| formula | system | functional | remark | result |
|---|---|---|---|---|
| monoclinic hafnium oxide | Si substituting for Hf (Si(Hf)), charge -1, C1 symmetry, local vibrational mode: the highest of 2, mainly a stretch of O-Si | RPBE at r2SCAN's lattice | its lab check passed, but had no case like this | harmonic vibrational wavenumber 836 cm^-1 |
| isolated neutral Zn–Au atom pair | lowest state found, referenced to the free atoms | scalar-relativistic PBE0 | not checked against measurements | interaction energy at a separation of 1.4 Å 30.17 eV; interaction energy at a separation of 1.5 Å 18.67 eV; interaction energy at a separation of 1.6 Å 11.25 eV; interaction energy at a separation of 1.8 Å 3.407 eV; interaction energy at a separation of 2 Å 0.283 eV; interaction energy at a separation of 2.2 Å -0.816 eV |
| 3C-silicon carbide | B-O pair (B(Si)–O(C)), lowest-energy configuration for each charge state | DFT-r2SCAN | not checked against measurements | lowest of the three principal elastic dipole components, charge +1, Fermi level pinned to the VBM (positive = lattice dilation) -15.6 eV; P2 (principal elastic dipole components ordered P1 ≤ P2 ≤ P3, positive = expansive), q = +1, EF = E_VBM -15.6 eV; elastic dipole tensor, max. principal value (q = +1, EF at VBM, > 0 for expansion) 3.6 eV |
| α-cristobalite SiO2(101) with 4.9 single silanols per nm² | C atom (in C4H10AlO4; bonded to 3 H and C; one of 2 alike) of the adsorbed product of the step O-AlMe(OiPr)* + O3 → O-AlMe(OCMe2-OOOH)* (earlier: AlMe2(OiPr) monomer binds at O-H and loses Me as CH4), coverage 0.61 per nm² | r2SCAN on r2SCAN+rVV10 geometries | the product may have lower forms | Q_Bader of C (ground state) 0.01 e; Q_Bader of C (final state, incl. core-hole charge) -1.10 e; Bader electrons gained by the adsorbate upon core-hole creation (overestimates the charge transfer) 0.07 |